Computed values

Formula	System	Theory	Remark	Result
reaction Ir(CH2CHCHCH)(Cp)* → Ir(Cp)* + CH2CHCHCH* on Ir(100)	-	harmonic transition-state theory on r2SCAN+rVV10//rev-vdW-DF2	the same calculation in rev-vdW-DF2 missed its lab check on barriers	log10 of the forward rate constant in s⁻¹ (200 °C) 9.0; log10 of the forward rate constant in s⁻¹ (300 °C) 9.7; log10 of the forward rate constant in s⁻¹ (400 °C) 10.2; log10 of the backward rate constant in s⁻¹ (300 °C, per site at unit coverages) 1.8
the reaction cyclo[CCH2CH2CHCCH2CHCH]* + O* → cyclo[CCH2CHCHCCH2CHCH]* + OH* on Rh(100)	-	harmonic transition-state theory on RPBE//rev-vdW-DF2	-	log10 of the forward rate constant in s⁻¹ (200 °C, per site at unit coverages) 1.3; log10 of the forward rate constant in s⁻¹ (300 °C, per site at unit coverages) 3.2; log10 of the forward rate constant in s⁻¹ (400 °C, per site at unit coverages) 4.6; log10 of the backward rate constant in s⁻¹ (300 °C, per site at unit coverages) 1.8
reaction RuCp2* → Ru(Cp)* + (Cp)* on Ru(0001) precovered with 7.5 CO per nm²	cell cross-section 1.59 nm^2	harmonic transition-state theory on optB88-vdW//rev-vdW-DF2	the same calculation in rev-vdW-DF2 missed its lab check on clean surfaces' barriers; DFT didn't follow the whole path; may be too fast, as any rise to the separated fragments isn't counted	log10 of the forward rate constant in s⁻¹ (200 °C) 0.9; log10 of the forward rate constant in s⁻¹ (300 °C) 3.0; log10 of the forward rate constant in s⁻¹ (400 °C) 4.4
decomposition of surface-bound N<sub>2</sub>H<sub>4</sub> to surface-bound NH<sub>2</sub>NH and H on Mo(110) with 4.5 coadsorbed N(CH<sub>3</sub>)<sub>2</sub> per nm²	cell cross-section 1.12 nm^2	harmonic transition-state theory on RPBE//rev-vdW-DF2	the layer rearranges into a higher form than its reference, and a lower one may exist; the reactant is unbound in this method, so this means little	log10 of the forward rate constant in s⁻¹ (200 °C) 4.0; log10 of the forward rate constant in s⁻¹ (300 °C) 5.4; log10 of the forward rate constant in s⁻¹ (400 °C) 6.4
reaction Hf(MeCp)2N* + H* → Hf(MeCp)N* + MeCpH* on Hf/N-terminated HfN(100)	MeCpH: 1-methylcyclopentadiene	harmonic transition-state theory on RPBE//rev-vdW-DF2	an adsorbate's ring lies on the surface, and has nearly left its metal; the saddle is only one stage's, and another may be higher; the barrier may be far too high, as the path may not begin at the reactant's lowest pose; DFT didn't follow the whole path	log10 of the forward rate constant in s⁻¹ (200 °C, per site at unit coverages) -6.3; log10 of the forward rate constant in s⁻¹ (300 °C, per site at unit coverages) -3.0; log10 of the forward rate constant in s⁻¹ (400 °C, per site at unit coverages) -0.6
dissociation of adsorbed SiHCl<sub>3</sub> into adsorbed SiCl<sub>3</sub> and H on the N-covered, Si-terminated Mo<sub>3</sub>Si(110) surface (11.8 N nm⁻²)	cell cross-section 1.35 nm^2	harmonic transition-state theory on r2SCAN+rVV10//rev-vdW-DF2	the same calculation in rev-vdW-DF2 missed its lab check on clean surfaces' barriers; the surface itself rearranges; the layer rearranges into a lower form than its reference; the layer has a lower arrangement that the search missed; counts from the reactant's rearranged layer; may include a further rebuilding of the surface	log10 of the forward rate constant in s⁻¹ (200 °C) 6.7; log10 of the forward rate constant in s⁻¹ (300 °C) 7.6; log10 of the forward rate constant in s⁻¹ (400 °C) 8.3
the reaction Al(CH3CH(CH2)CH3)2(acac)* → Al(CH3CH(CH2)CH3)2* + acac* on Al-terminated NiAl(100)	acac: acetylacetonate	harmonic transition-state theory on r2SCAN+rVV10//rev-vdW-DF2	the same calculation in rev-vdW-DF2 missed its lab check on barriers; only an estimate, as no saddle converged	log10 of the forward rate constant in s⁻¹ (200 °C) 1.6; log10 of the forward rate constant in s⁻¹ (300 °C) 3.8; log10 of the forward rate constant in s⁻¹ (400 °C) 5.4; log10 of the backward rate constant in s⁻¹ (300 °C, per site at unit coverages) 6.0; log10 of the reaction probability per collision from the gas (300 °C) 0.0
reaction TiCpCl3* → TiCl3* + (Cp)* on Si-terminated C54-TiSi2(111) precovered with 13.9 H per nm²	cell cross-section 1.36 nm^2	harmonic transition-state theory on optB88-vdW//rev-vdW-DF2	the same calculation in rev-vdW-DF2 missed its lab check on clean surfaces' barriers; the surface itself rearranges; may include a further rebuilding of the surface; the path may rise further; a lower path may have been missed; only an estimate, as no saddle converged; may be too fast, as any rise to the separated fragments isn't counted	log10 of the forward rate constant in s⁻¹ (200 °C) -9.2; log10 of the forward rate constant in s⁻¹ (300 °C) -5.6; log10 of the forward rate constant in s⁻¹ (400 °C) -3.0; log10 of the reaction probability per collision from the gas (300 °C, if the layer doesn't block it) -16.8
MoCl<sub>5</sub>* + SiI<sub>3</sub>* → MoCl<sub>4</sub>* + SiClI<sub>3</sub>* over the Mo/Si-terminated (110) surface of the tetragonal polymorph of MoSi<sub>2</sub>	-	harmonic transition-state theory on rev-vdW-DF2	this method missed its lab check on barriers	log10 of the forward rate constant in s⁻¹ (200 °C, per site at unit coverages) 1.7; log10 of the forward rate constant in s⁻¹ (300 °C, per site at unit coverages) 3.6; log10 of the forward rate constant in s⁻¹ (400 °C, per site at unit coverages) 5.0; log10 of the backward rate constant in s⁻¹ (300 °C, per site at unit coverages) 3.4
SiBr<sub>2</sub>(CH<sub>3</sub>)<sub>2</sub>(a) → SiBr<sub>2</sub>CH<sub>3</sub>(a) + CH<sub>3</sub>(a) on the tungsten (110) surface	-	harmonic transition-state theory on rev-vdW-DF2	this method missed its lab check on barriers; the path may rise further; only an estimate, as no saddle converged; further bonds break past the saddle	log10 of the forward rate constant in s⁻¹ (200 °C) 7.7; log10 of the forward rate constant in s⁻¹ (300 °C) 8.5; log10 of the forward rate constant in s⁻¹ (400 °C) 9.0; log10 of the backward rate constant in s⁻¹ (300 °C, per site at unit coverages) -5.7; log10 of the reaction probability per collision from the gas (300 °C) -0.8